Calculated properties

Formula & Symmetry & System & Theory & Remark & E_f [eV] \\
\hline
Pt₃Hf₂Se₅Te₅ & P1 & neutral missing Te atom (site 2 of 5), supercell size: 30 atoms, reference: pure elements & HSE06+D3(BJ) & doubtful: it includes the strain energy of another functional's geometry & 2.39 \\
Zn₃Hg₃Se₄Te₂ & Cm & neutral Zn interstitial, supercell size: 36 atoms, reference: pure elements & r2SCAN meta-GGA & - & 0.46 \\
Ti₃HfSi₂C₆ & P3m1 & neutral missing C atom (site 4 of 6), supercell size: 48 atoms, reference: pure elements & MACE-MPA-0 (machine-learned potential) & - & 0.51 \\
FeScSi & P4/nmm & neutral Sc interstitial, supercell size: 24 atoms, reference: pure elements & TPSS & doubtful: it includes the strain energy of another functional's geometry & 2.56 \\
Zn₇S₄Se₃ & R3 & neutral missing S atom (site 2 of 2), supercell size: 28 atoms, reference: pure elements & r2SCAN meta-GGA & - & 4.11 \\
NbW3MoC5 & P3m1 & neutral C vacancy (site 3 of 5), 40-atom cell, from the pure elements & r2SCAN meta-GGA & - & 2.64 \\
Al₆Ga₂Co & P31m & neutral missing Ga atom, supercell size: 54 atoms, reference: pure elements & r2SCAN+SOC & doubtful & 1.56 \\
SnGeSe4 & Pc & neutral Se-on-Sn antisite, 36-atom cell, from the pure elements & GGA-PBEsol & doubtful: it relaxed to a cell whose proportions differ from the given one's by over 8% & 2.13 \\
Sn₄AuNi₂ & R-3m & neutral Ni interstitial, supercell size: 28 atoms, reference: pure elements & DFT-LDA & doubtful: it includes the strain energy of another functional's geometry & -0.11 \\
Sc5Rh6Ga & Immm & neutral Sc vacancy (site 2 of 3), 24-atom cell, from the pure elements & MACE-MPA-0 (machine-learned potential) & - & 3.28 \\
Ba4Sr5Ir & I4/mmm & neutral Sr interstitial, 30-atom cell, from the pure elements & vdW-DF-cx & doubtful: it includes the strain energy of another functional's geometry & 0.53 \\
GaCo₆MgC₂ & Fm-3m & neutral missing C atom, supercell size: 40 atoms, reference: pure elements & N12 & doubtful: it includes the strain energy of another functional's geometry & 1.59 \\
Al2BiSbO8 & Cmmm & neutral Sb-on-Al antisite, 24-atom cell, from the pure elements & SevenNet-l3i5 (machine-learned potential) & - & 4.27 \\
Zn₂MgO₃ & P-3m1 & neutral interstitial H atom, supercell size: 48 atoms, reference: pure elements & GGA-PBEsol & doubtful & 1.95 \\
NaLiBa2H6 & P4/mmm & neutral Na-on-Li antisite, 40-atom cell, from the pure elements & MACE-MPA-0 (machine-learned potential) & - & 0.94 \\
NbZnF₆ & P312 & neutral Nb interstitial, supercell size: 24 atoms, reference: pure elements & r2SCAN+D3(BJ) & - & 0.57 \\
Pt₁₄HfMg & P4/mmm & neutral interstitial B atom, supercell size: 32 atoms, reference: pure elements & MS-PBEl & doubtful: it includes the strain energy of another functional's geometry & -0.49 \\
AuCo₂Sc₅ & Fmmm & neutral Co-on-Au antisite, supercell size: 32 atoms, reference: pure elements & HSE06 hybrid DFT & doubtful: it includes the strain energy of another functional's geometry & 2.11 \\
Ca3Pd2 & R-3 & neutral B interstitial, 30-atom cell, Pd-rich & r2SCAN+D3(BJ) & doubtful: it includes the strain energy of another functional's geometry & 1.20 \\
ordered Ge₀.₂₅Si₀.₇₅ & Pmmn & neutral missing Si atom (next to 1 Ge and 3 Si), 32-atom simulation cell, Si-rich chemical potentials & HSE06 hybrid DFT & doubtful: it includes the strain energy of another functional's geometry & 4.33 \\
SrAg4In8 & C2/m & neutral H interstitial, 26-atom cell, from the pure elements & GGA-PBEsol & - & 0.61 \\
Rh₂MoMg & P4/mmm & neutral Rh-on-Mo antisite, supercell size: 32 atoms, reference: pure elements & HSE06 hybrid DFT & doubtful: it includes the strain energy of another functional's geometry & -0.06 \\
Ag₉BS₆ & P1 & neutral missing S atom (site 6 of 6), supercell size: 32 atoms, reference: pure elements & DFT-LDA & doubtful: it includes the strain energy of another functional's geometry & 1.49 \\
GaIn₅As₄Sb₂ & Pmm2 & neutral missing In atom (site 4 of 5), supercell size: 24 atoms, reference: pure elements & r2SCAN+D3(BJ)-ATM & - & 2.76 \\